crystal & system & functional & remark & result \\
\hline
reaction 4 MoOCl3(g) + 4 CO(g) → Mo(s) + 3 MoCl4(g) + 4 CO2(g) & - & RPBE//rev-vdW-DF2 & this method missed its lab check, putting depositions too far uphill & ΔEel for the reaction -2.30 eV; reaction free energy ΔG(T = 200 °C, pi = 1 bar for each gas) -0.55 eV; reaction free energy ΔG(T = 300 °C, pi = 1 bar for each gas) -0.24 eV; reaction free energy ΔG(T = 400 °C, pi = 1 bar for each gas) 0.06 eV \\
an adlayer of SiCl on Si-terminated Mo5Si3(110) & 1.01 nm² cell & r2SCAN+rVV10//rev-vdW-DF2 & not checked against measurements; at best metastable in rev-vdW-DF2 & average formation energy ΔE_form per adsorbed species at 9.9 adsorbates/nm², with gaseous SiH4, HCl and H2 as references -1.00 eV \\